Simulation summary

crystal; system; theory; remark; result
monoclinic ZrO2(-111) hydroxylated to 4.5 bridged OH groups/nm²; "surface Zr atom (bonded to 6 O, and to F of the adsorbate; 1.6 Å below the adsorbate-free surface's top heavy atom) beside intact adsorbed SF6, surface coverage 0.75 nm⁻²"; r²SCAN ΔSCF on r²SCAN+rVV10 geometries; "its lab check passed, but had no case like this; less sure for a transition metal in a compound"; "Zr 3d5/2 CLS relative to the substrate component -0.21 eV; Zr 3d5/2 CLS in the initial-state approximation, relative to the substrate peak -0.32 eV; final-state (screening) contribution to the Zr 3d5/2 binding energy shift from the substrate line 0.11 eV"
β-Si3N4(0001) slab with 6.0 F and 6.0 NH per nm² on its surface; "Zr atom (in C6H18N3Zr; bonded to 3 N, and to F of the surface) of reacted Zr(NMe2)4 (split into C6H18FN3Zr (with F from the slab, with no bond to the surface) and C2H6N (on Si)), surface coverage 0.67 nm⁻²"; HSE06 ΔSCF on r²SCAN+rVV10 geometries; "not checked against measurements; other products may be lower; less sure for a transition metal in a compound"; CLS of Zr 3d5/2 relative to Zr coordinated to 4 N in Zr(NMe2)4 vapour 0.83 eV
hydroxylated hexagonal La2O3(0001) (10.0 OH/nm²); "Zr atom (in Cl3Zr; bonded to 3 Cl, and to 3 O of the surface) of the adsorbed product of the step O-H* + ZrCl4 → O-ZrCl3* + HCl, surface coverage 0.83 nm⁻²"; r²SCAN ΔSCF on r²SCAN+rVV10 geometries; "not checked against measurements; one of several forms of this termination; the surface is metastable, as it has a lower form; the product may have lower forms; a little less sure, as it converged slowly; less sure for a transition metal in a compound"; "ΔEB(Zr 3d5/2) relative to Zr bound to 4 Cl in ZrCl4(g) -3.85 eV; electronic relaxation part of the zirconium 3d5/2 XPS shift, referenced to Zr attached to 4 Cl in ZrCl4 vapour -1.10 eV"
F-covered Si(100)-p(2×1) with all dimers doubly occupied (one F per dimer Si); Zr atom (bonded to 3 N and 5 C, and to F of the surface) of intact adsorbed ZrCp(NMe2)3, surface coverage 0.85 nm⁻²; PBEsol ΔSCF on r²SCAN+rVV10 geometries; "not checked against measurements; at best metastable, as a reacted form is lower; less sure for a transition metal in a compound"; Zr 3d5/2 CLS relative to gas-phase ZrCp(NMe2)3 reference (Zr bonded to 3 N and 5 C) 1.27 eV